Calculated properties

| Formula | System | Functional | Remark | Result |
|---|---|---|---|---|
| α-aluminum oxide | Hf(Al)-La(Al), charge 0, spin 1/2, about C3 symmetry, nucleus: La with 9 O at 2.16 to 2.98 Å, part of the defect, 3.0 Å from the atom with the most spin | HSE06 | - | net spin on the atom (in its Voronoi cell) 0.142 electrons; net s spin on the atom (in its PAW sphere) 0.001 electrons; net p spin on the atom (in its PAW sphere) 0.003 electrons; net d spin on the atom (in its PAW sphere) 0.075 electrons; net f spin on the atom (in its PAW sphere) 0.044 electrons |
| underdense amorphous InGaZnO₄ of density 5.53 g/cm³ | O atom (neighbours Ga at 1.83 Å (which has 4 O), Zn at 1.88 Å (4 O), Zn at 1.90 Å (5 O)), pristine, quenched model 4, 1 eV broadening, energies calibrated against the measured ZnO peak | r2SCAN with a full core hole | such values missed their lab check; a learned potential made the glass | onset of the O K-edge absorption (where the cross-section reaches 0.25 Mb) 532.27 eV; centroid of the O K-edge absorption (over 528 to 548 eV) 538.95 eV; peak energy of the O K-edge absorption (1st of 3 peaks) 535.2 eV; peak energy of the O K-edge absorption (2nd of 3 peaks) 543.5 eV; peak energy of the O K-edge absorption (3rd of 3 peaks) 546.0 eV |
| amorphous In-Ga oxide (In:Ga = 1:5) | O atom (bonded to 3 Ga; 2.78 Å from the defect) at an O vacancy with two H 4.2 and 7.2 Å away (charge +2; as one H on metal and a hydroxyl; the missing O was bonded to 3 Ga; the metals nearest to the vacant site are Ga at 1.9 Å, Ga at 2.2 Å, Ga at 2.3 Å, Ga at 3.0 Å and Ga at 3.0 Å) | LAK on r2SCAN geometries | such values missed their lab check; a learned potential made the glass | quadrupole coupling C_Q of ¹⁷O 6.54 MHz |
| surface reaction H₂(ad) → 2 H(ad) on Mo(110) with coadsorbed CH₂CHCHCH₂ (1.8 nm⁻²) | A = 1.12 nm² | r2SCAN+rVV10//rev-vdW-DF2 | not checked against measurements; the layer has a lower arrangement that the search missed | reaction energy (each species adsorbed separately) -1.33 eV |
| Zr/Pd(111) (single adatom) | - | PBEsol | the same calculation in r2SCAN+rVV10 missed its lab check on metal adatoms | adsorption energy from the free atom (negative if bound) -8.151 eV |
| aqueous-phase reaction of NH₂O⁻ with the hydrogen-terminated Si10 cage that cleaves the Si(OH)-Si bond at a corner representing the (111) surface | 1 M etchant, 3 more waters treated explicitly, associative channel | PBE0-D3(BJ)/SMD//B3LYP-D4 | this method missed its lab check | Gibbs energy of the reactant complex relative to the separated reactants (25 °C) -28.9 kJ/mol; Gibbs energy of the first transition state relative to the separated reactants (Si-O forms and H transfer, 25 °C) 9.6 kJ/mol; Gibbs energy of the first intermediate relative to the separated reactants (adduct, 25 °C) -2.6 kJ/mol; Gibbs energy of the second intermediate relative to the separated reactants (with the bond broken and a new group on the center, 25 °C) 1.0 kJ/mol; Gibbs energy of the third transition state relative to the separated reactants (H transfer, 25 °C) 19.4 kJ/mol; Gibbs energy of the product complex relative to the separated reactants (25 °C) -60.0 kJ/mol |
| diffusion of the interstitial C along the Σ11 (113)[1-10] symmetric tilt grain boundary in L12 Al3Sc | - | PBEsol | not checked against measurements | migration barrier (along [1-10]) 1.07 eV; migration barrier (along [33-2]) 1.76 eV; migration barrier in the easiest direction minus the bulk's -0.84 eV; migration barrier in the easiest direction minus the bulk's, plus the segregation energy -1.25 eV |
| NiSi(010) surface step CH₃CCH₃(ad) → CH₃CCH₂(ad) + H(ad) (Ni/Si-terminated, cell edges b < a < c) | - | RPBE//rev-vdW-DF2 | not checked against measurements | reaction energy (each species adsorbed separately) 0.08 eV |